First-principles data

At the MACE-MPA-0 (machine-learned potential) level, Ca4Pb6As6O24BrCl (P-3) shows a formation energy of -1.88 eV per atom. At the DFT (r2SCAN) level, NaGaCl₄ (P2₁2₁2₁) (remark: doubtful: it includes the strain energy of another functional's geometry) shows a formation energy of -1.62 eV per atom. At the SG4 level, Zr4AgAu3Zn8 (Imm2) (remark: doubtful: it includes the strain energy of another functional's geometry) shows a formation energy of -0.35 eV per atom. At the BLYP level, Ru3Co2RhAl6 (Cmmm) shows a formation energy of -0.72 eV per atom. According to AM05, Mg₃Pd₅AuZn₃ (Imm2) (remark: doubtful: it includes the strain energy of another functional's geometry) has a formation energy of -0.60 eV per atom. According to MACE-MPA-0 (machine-learned potential), HfZr₃N₂ (Amm2) has a formation energy of -1.27 eV per atom. At the LAK level, Ge₂Si₅C (I4̄) shows a formation energy of 0.14 eV per atom. According to MACE-MPA-0 (machine-learned potential), TiPd₈ (I4/mmm) has a formation energy of -0.34 eV per atom. According to hybrid DFT (HSE06), double perovskite Sr₂LuBiO₆ has a formation energy of -2.47 eV per atom. At the OFR2 level, Cu15In4 (P4/mmm) (remark: doubtful: it includes the strain energy of another functional's geometry) shows a formation energy of 0.07 eV per atom. According to hybrid DFT (HSE06), Ge₂TeSe₂S₄ (C2/m) (remark: doubtful: it includes the strain energy of another functional's geometry) has a formation energy of -0.02 eV per atom. At the PET-MAD-S 1.6+D3(BJ) (machine-learned potential) level, Rb3AuI2 (I4/mmm) shows a formation energy of -1.33 eV per atom. According to r²SCAN+D3(BJ), Ni₃GaTe₂ (P6₃/mmc) has a formation energy of -0.31 eV per atom. According to mBEEF, La₃LuO₄Bi₄S₈ (I4mm) (remark: doubtful: it includes the strain energy of another functional's geometry) has a formation energy of -1.87 eV per atom. According to DFT (LDA), Sc4CSe3 (I4/mmm) has a formation energy of -1.45 eV per atom. At the PET-OMat-S+D3(BJ) (machine-learned potential) level, a two-dimensional crystal of TlCl₂Br (Cm) (1 layer) shows a formation energy of -0.85 eV per atom. At the r²SCAN+D3(BJ) level, TaHf₂S₄TeSe (Cm) shows a formation energy of -1.30 eV per atom. At the DFT (r2SCAN) level, Cs₂MgBr₃Cl (Immm) shows a formation energy of -2.10 eV per atom. At the AM05 level, Fe₂Co₂Ni (R3m) (remark: doubtful: it includes the strain energy of another functional's geometry) shows a formation energy of 0.07 eV per atom. At the hybrid DFT (HSE06) level, Y6RhZn5 (Cmmm) (remark: doubtful: it includes the strain energy of another functional's geometry) shows a formation energy of -0.51 eV per atom. At the DFT-PBEsol level, WAlO₄ (C2/m) shows a formation energy of -2.56 eV per atom. According to DFT-PBEsol, BeHgZn₃Te₅ (Imm2) has a formation energy of -0.30 eV per atom. At the hybrid DFT (HSE06) level, TaW2 (P63/mmc) shows a formation energy of 0.08 eV per atom. According to DFT (r2SCAN), Zr6NbRh5 (Immm) has a formation energy of -0.70 eV per atom.